GGA-PBEsol run on Mg3Al2Se6 (R3) finished: stiffness matrix element C13 = 23.06 GPa, stiffness matrix element C33 = 68.12 GPa, stiffness matrix element C44 = 14.05 GPa, νH = 0.306, polycrystalline longitudinal elastic wave velocity vl = 3.906 km/s, speed of sound (shear waves, polycrystal) = 2.065 km/s